## NaAlS2 (R-3m), on the lattice of AgAlS2
HSE06 results
theoretical band gap Eg: 2.6 eV

## Hf2N2O (I4/mmm)
GW (G₀W₀@HSE06) results
theoretical band gap Eg: 3.4 eV

## Pb2SO (Pmma)
WC results
theoretical band gap Eg: 0.0 eV

## HfZr2PtSe8 (P1)
GW (G₀W₀@PBEsol) results
theoretical band gap Eg: 0.9 eV